ilmenite MgTiO3 by HSE → calculated E_g 5.23 eV; vs experimental value: band gap 3.7 eV (geikielite)
Mg2GaSi (magnesium gallium silicide) (Amm2) by TM (remark: doubtful: the cell isn't fully relaxed) → calculated E_g 0.00 eV
SnGe4SSe4 (R3m), [0001] axis strained uniaxially by -1% by DFT-LDA (remark: doubtful: it relaxed to a cell whose proportions differ from the given one's by over 8%) → calculated E_g 0.29 eV
NbAgNi4 intermetallic (F-43m) by HSEsol → calculated E_g 0.00 eV